Simulation summary

PBEsol ΔSCF on r²SCAN+rVV10 geometries run on clean W(110) surface, surface W atom (bonded to H and 10 W; level with the adsorbate-free surface's top heavy atom; one of 4 alike) beside the adsorbed product of the step SiH3* → SiH2* + H* (earlier: SiH4 dissociates at its bond to H), at a coverage of 0.88/nm² (remark: its lab check passed, but had no case like this; the product may have lower forms) finished: core-level W 4f7/2 binding energy (from the Fermi level, calibrated to one measured line) = 31.17 eV, core-level W 4f7/2 binding-energy shift (relative to the substrate's own line) = -0.22 eV